DFT results

formula; symmetry; system; functional; mean distance to the nearest neighbour [Å]; distance between the film's outermost nuclei [Å]; shortest distance between two atoms [Å]
BaYAgSe3; Cmcm; (110) facet, 8.1 Å thin film; HSE06; 2.717; 7.706; 2.562